crystal & space group & case & theory & remark & result \\
\hline
Ni2ZrSn & Fm-3m & r2SCAN structure & r2SCAN + Boltzmann transport with a constant mean free path & this method missed its lab check & initial slope dρ_H/dB of the ordinary Hall resistivity at 295 K (negative if electron-like) 3.27 ×10⁻¹⁰ m³/C \\
Ru(PF$_3$)$_2$ on Al-terminated RuAl(100) & - & - & rev-vdW-DF2 & this method missed its lab check & formation energy (reference phases: Ru(s), HF(g), PH$_3$(g), H$_2$(g)) -5.46 eV \\
single molybdenum adatom on two pseudomorphic layers of Pd on Mo(110) & - & - & r2SCAN+rVV10 & a lower site may have been missed; the added element's arrangement is assumed & minimum adatom–Pd distance at the TS of the lowest-barrier hop 2.31 Å; adatom height at the transition state of the easiest hop, relative to the clean surface's outermost atom 0.71 Å; Bader charge at the saddle point of the lowest-barrier hop 0.94 e; adatom spin moment magnitude (Hirshfeld) at the lowest-barrier hopping saddle point 1.42 Bohr magnetons \\
F-precovered Ir(111) (13.6 × 10¹⁴ F cm⁻²): H$_2$* → 2 H* & - & surface cell area 1.03 nm² & r2SCAN+rVV10//rev-vdW-DF2 & the same calculation in rev-vdW-DF2 missed its lab check on clean surfaces' barriers & activation barrier relative to the adsorbed reactant 0.35 eV; E$_a$,rev (from separately adsorbed products) 0.36 eV; TS energy vs. gas-phase reactant -0.75 eV \\
SiHCl3 adsorbed on bare bixbyite Y2O3(111) & - & coverage 0.52 per nm², intact & rev-vdW-DF2//r2SCAN+rVV10 & not checked against measurements; at best metastable, as a reacted form is lower in r2SCAN+rVV10 & adsorbate binding energy E$_b$ (more negative = stronger binding) -1.51 eV \\
S at the 70° (10 $\bar{6}$ $\bar{4}$ 1)/(8 $\bar{6}$ $\bar{2}$ $\bar{9}$) asymmetric GB in hcp Ru & - & most stable arrangement found, 7.94 solute atoms per nm² & r2SCAN + Landauer transport & this method missed its lab check on pure metals' clean boundaries; the solute changed the boundary's structure; a lower structure may exist & added area-specific resistance vs. the undoped boundary 0.379 fΩ m²; areal resistance 1.14 fΩ m²; average probability that an electron coming from the (10 $\bar{6}$ $\bar{4}$ 1) grain is reflected 61.9 %; average probability that an electron coming from the (8 $\bar{6}$ $\bar{2}$ $\bar{9}$) grain is reflected 66.5 %; areal Landauer conductance 0.5644 ×10¹⁵ S/m² \\
tetragonal (P42/nmc) Hf0.5Zr0.5O2 with Ge on 3.12% of the cation sites & - & stress-free, one quasi-random Zr16Hf15GeO64 cell & r2SCAN+rVV10 & not checked against measurements & mean high-frequency relative permittivity 4.92 \\
β-Si$_3$N$_4$ & - & Rh interstitial, spin magnetic moments of 0 and 1 μB in charge states -1 and -2, respectively & DD-r2SCAN & one charge is never the lowest (negative U); such values missed their lab check & optical ionization energy (vertical) for electron detrapping from charge -2 1.76 eV; vertical transition energy for radiative hole capture, initial charge state -2 5.19 eV \\